With RPBE, we obtain for the Nb vacancy on Si-terminated C40 NbSi2(10-12) (ideal cut, lowest-energy termination) (remark: not checked against measurements; may depend on the cell's size; uses lower magnetic states in which it wasn't relaxed; this ideal face wouldn't be stable in equilibrium) an effective formation energy at 300 °C relative to the stoichiometric bulk crystal of 1.09 eV.